HSE06 on r2SCAN geometries predicts that an In atom (neighbours O at 2.11, 2.12, 2.12 and 2.13 Å; H at 2.05 Å; nearest metal In at 3.27 Å; 2.05 Å from the defect) at interstitial H (charge -1; as H on metal; nearest metals In at 2.0 Å, In at 2.1 Å, In at 2.4 Å, In at 2.8 Å and In at 3.3 Å) in non-crystalline In$_2$O$_3$ (remark: such values missed their lab check, which had only other elements; a learned potential made the glass; usually not the lowest form at this charge) has a nuclear quadrupole interaction constant C_Q(¹¹⁵In) of 305 MHz and an EFG asymmetry parameter η of 0.30. LAK on r2SCAN geometries predicts that an In atom (with a share of the trapped electrons; neighbours O at 2.09, 2.12, 2.27 and 2.54 Å; nearest metal Zn at 2.54 Å; 5.04 Å from the defect) at interstitial H (charge -1; as a hydroxyl; nearest metals Zn at 2.3 Å, Zn at 2.4 Å, Zn at 2.5 Å, Zn at 2.6 Å and In at 2.8 Å) in amorphous InGaZnO_x (In/Ga/Zn molar ratio 2/1/3) (remark: such values missed their lab check, which had only other elements; a learned potential made the glass; metals trap two of the electrons, and in HSE06 such forms are almost never as stable as charge +1; includes a lasting rearrangement of the glass) has a nuclear quadrupole interaction constant C_Q(¹¹⁵In) of -479 MHz and an EFG asymmetry parameter η of 0.25. HSE06 on r2SCAN geometries gives an In atom (bonded to 5 O; 3.36 Å from the defect) at an O vacancy holding two H (charge 0; as two H on metals; the missing O was bonded to 4 In; nearest metals In at 2.1 Å, In at 2.2 Å, In at 2.3 Å, In at 2.4 Å and Ga at 3.2 Å) in amorphous InGaZnO_x (In/Ga/Zn molar ratio 4/1/1) (remark: such values missed their lab check, which had only other elements; a learned potential made the glass) a nuclear quadrupole interaction constant C_Q(¹¹⁵In) of 303 MHz. HSE06 on r2SCAN geometries gives an In atom (bonded to 6 O; 3.99 Å from the defect) at an O vacancy with one H 4.1 Å away (charge +1; as H on metal; the missing O was bonded to 4 In; the metals nearest to the vacant site are In at 2.2 Å, In at 2.3 Å, In at 2.5 Å, In at 2.7 Å and Zn at 2.9 Å) in amorphous In-Zn oxide (In:Zn = 5:1) (remark: such values missed their lab check, which had only other elements; a learned potential made the glass) a nuclear quadrupole interaction constant C_Q(¹¹⁵In) of -109 MHz. HSE06 on r2SCAN geometries predicts that an In atom (bonded to 5 O and 1 H; to 5 O without the defect; 2.18 Å from the defect) at interstitial H (charge -1; as H on metal; nearest metals Zn at 1.6 Å, In at 2.2 Å, Zn at 2.4 Å, Zn at 3.1 Å and In at 3.3 Å) in amorphous In-Zn oxide (In:Zn = 1:2) (remark: such values missed their lab check, which had only other elements; a learned potential made the glass; usually not the lowest form at this charge) has a nuclear quadrupole interaction constant C_Q(¹¹⁵In) of 328 MHz. HSE06 on r2SCAN geometries gives an In atom (bonded to 5 O; to 6 O without the defect; 2.81 Å from the defect) at an O vacancy (charge +2; the missing O was bonded to 2 In and 2 Zn; nearest metals Zn at 2.1 Å, Zn at 2.2 Å, In at 2.3 Å, In at 2.8 Å and In at 3.3 Å) in amorphous ternary oxide containing indium and zinc in a mole ratio of 1 to 1 (remark: such values missed their lab check, which had only other elements; a learned potential made the glass) a nuclear quadrupole interaction constant C_Q(¹¹⁵In) of 198 MHz. HSE06 on r2SCAN geometries predicts that an In atom (with a share of the trapped electrons; neighbours O at 2.14, 2.16, 2.17 and 2.22 Å; nearest metal In at 2.93 Å; 1.98 Å from the defect) at an O vacancy (charge 0; the missing O was bonded to 2 In and 1 Zn; nearest metals In at 2.0 Å, In at 2.1 Å, Zn at 2.6 Å, Zn at 2.8 Å and Zn at 3.4 Å) in amorphous ternary oxide containing indium and zinc in a mole ratio of 1 to 3 (remark: such values missed their lab check, which had only other elements; a learned potential made the glass; it may ionize in a larger cell) has a nuclear quadrupole interaction constant C_Q(¹¹⁵In) of 170 MHz and an EFG asymmetry parameter η of 0.70. LAK on r2SCAN geometries gives an In atom (bonded to 5 O and 1 H; to 6 O without the defect; 2.02 Å from the defect) at an O vacancy holding one H (charge +1; as H on metal; the missing O was bonded to 1 In, 2 Ga and 1 Zn; nearest metals Ga at 1.9 Å, In at 2.4 Å, Zn at 2.5 Å, Ga at 2.6 Å and Ga at 3.5 Å) in amorphous InGaZnO_x (In/Ga/Zn molar ratio 3/2/1) (remark: such values missed their lab check, which had only other elements; a learned potential made the glass) a nuclear quadrupole interaction constant C_Q(¹¹⁵In) of 249 MHz. HSE06 on r2SCAN geometries predicts that an In atom (bonded to 6 O; to 5 O without the defect; 2.96 Å from the defect) at an O vacancy holding two H (charge +2; as one H on metal and a hydroxyl; the missing O was bonded to 2 In and 2 Zn; nearest metals Zn at 2.2 Å, In at 2.2 Å, Zn at 2.3 Å, In at 2.6 Å and In at 2.9 Å) in amorphous ternary oxide containing indium and zinc in a mole ratio of 2 to 1 (remark: such values missed their lab check, which had only other elements; a learned potential made the glass; includes a lasting rearrangement of the glass) has a nuclear quadrupole interaction constant C_Q(¹¹⁵In) of 400 MHz. HSE06 on r2SCAN geometries gives an In atom (bonded to 6 O; 3.74 Å from the defect) at an O vacancy holding two H (charge +2; as one H on metal and a hydroxyl; the missing O was bonded to 2 Ga and 2 Zn; nearest metals Zn at 1.5 Å, Ga at 1.9 Å, Zn at 2.2 Å, Ga at 2.3 Å and Ga at 3.3 Å) in amorphous InGaZnO_x (In/Ga/Zn molar ratio 1/3/2) (remark: such values missed their lab check, which had only other elements; a learned potential made the glass; the sign means little, as η is near 1) a nuclear quadrupole interaction constant C_Q(¹¹⁵In) of -250 MHz. r2SCAN with semicore states predicts that an In atom (bonded to 6 O at 2.08 to 2.38 Å) in amorphous InGaZnO_x (In/Ga/Zn molar ratio 10/1/1) (defect-free, quenched sample 6) (remark: such values missed their lab check, which had only other elements; a learned potential made the glass) has a nuclear quadrupole interaction constant C_Q(¹¹⁵In) of -253 MHz. LAK on r2SCAN geometries predicts that an In atom (bonded to 5 O; to 6 O without the defect; 2.97 Å from the defect) at interstitial H (charge +1; as a hydroxyl; nearest metals In at 2.4 Å, In at 2.4 Å, In at 3.0 Å, Ga at 3.1 Å and Ga at 3.1 Å) in amorphous ternary oxide containing indium and gallium in a mole ratio of 2 to 1 (remark: such values missed their lab check, which had only other elements; a learned potential made the glass; the sign means little, as η is near 1) has a nuclear quadrupole interaction constant C_Q(¹¹⁵In) of -341 MHz. r2SCAN with semicore states gives an In atom (bonded to 5 O at 2.05 to 2.41 Å) in amorphous In-Ga-Zn oxide (In:Ga:Zn = 2:3:1) (defect-free, quenched sample 4) (remark: such values missed their lab check, which had only other elements; a learned potential made the glass; the sign means little, as η is near 1) a nuclear quadrupole interaction constant C_Q(¹¹⁵In) of 276 MHz. LAK on r2SCAN geometries gives an In atom (neighbours O at 2.06, 2.15, 2.20 and 2.25 Å; H at 1.77 Å; nearest metal Zn at 3.03 Å; 1.77 Å from the defect) at an O vacancy with one H 2.6 Å away (charge -1; as H on metal; the missing O was bonded to 2 In and 2 Zn; the metals nearest to the vacant site are Zn at 1.6 Å, In at 1.9 Å, In at 2.1 Å, Zn at 2.5 Å and Zn at 3.5 Å) in amorphous In-Ga-Zn oxide (In:Ga:Zn = 2:1:1) (remark: such values missed their lab check, which had only other elements; a learned potential made the glass; metals trap two of the electrons, and in HSE06 such forms are almost never as stable as charge +1) a nuclear quadrupole interaction constant C_Q(¹¹⁵In) of 242 MHz and an EFG asymmetry parameter η of 0.71. LAK on r2SCAN geometries predicts that an In atom (bonded to 5 O; 3.73 Å from the defect) at interstitial H (charge -1; as a hydroxyl; nearest metals In at 2.3 Å, In at 2.4 Å, In at 2.7 Å, In at 2.9 Å and In at 2.9 Å) in amorphous In-Ga oxide (In:Ga = 3:1) (remark: such values missed their lab check, which had only other elements; a learned potential made the glass; metals trap two of the electrons, and in HSE06 such forms are almost never as stable as charge +1) has a nuclear quadrupole interaction constant C_Q(¹¹⁵In) of 284 MHz. LAK on r2SCAN geometries gives an In atom (bonded to 5 O; 2.54 Å from the defect) at interstitial H (charge -1; as a hydroxyl; nearest metals Zn at 2.4 Å, In at 2.5 Å, Zn at 2.6 Å, Zn at 3.0 Å and In at 3.0 Å) in amorphous In-Ga-Zn oxide (In:Ga:Zn = 2:1:2) (remark: such values missed their lab check, which had only other elements; a learned potential made the glass; it may ionize in a larger cell; metals trap two of the electrons, and in HSE06 such forms are almost never as stable as charge +1; includes a lasting rearrangement of the glass) a nuclear quadrupole interaction constant C_Q(¹¹⁵In) of 189 MHz.